We ran HSE06 on an N vacancy near the interface of Si3N4 on the polar faces of Al0.25Ga0.75N (1.4 Å into the Al0.25Ga0.75N from interface 1, the metal face, (0001), of Al0.25Ga0.75N against Si3N4, at a site bonded to 4 Ga) (remark: one site in one model; a metastable level; this method missed its lab check) and found that its Franck–Condon (vertical) charge transition level, +2 → +1, above the Al0.25Ga0.75N valence band edge is 1.57 eV, its E(q = +1, geometry of q = +2) − E(q = +1, relaxed geometry) is 1.02 eV and its ΔQ between the relaxed geometries of charge states +2 and +1 is 3.6 amu^½ Å.